W3Mo5 in P4mm, Nb substituting for Mo (site 2 of 4), 1 in 20
functional: r2SCAN+rVV10
substitution energy: -0.3 eV

tetragonal InAl2BN4 in No. 111, Ti(In), substituted fraction x = 1/8
functional: optPBE-vdW
remark: doubtful: it includes the strain energy of another functional's geometry
substitution energy: -3.2 eV

monoclinic Pb5SnSe5S in No. 6
functional: hybrid DFT (HSE06)
volume: 29 Å³/atom

KRhSe2 in R-3m, (11-20) surface, 7.7 Å film
functional: hybrid DFT (HSE06)
remark: doubtful: it includes the strain energy of another functional's geometry
surface energy: 0.6 J/m2